At the LAK with a full core hole on r2SCAN geometries level, the mean spectrum of 8 random O atoms in InGaZnO4 (amorphous, low density, 4.75 g/cm³) (defect-free, quenched sample 3, 1 eV broadening, energy scale calibrated to ZnO's measured peak) (remark: not checked against measurements; a learned potential made the glass) shows a peak cross-section of the O K-edge absorption (the only peak) of 0.91 Mb.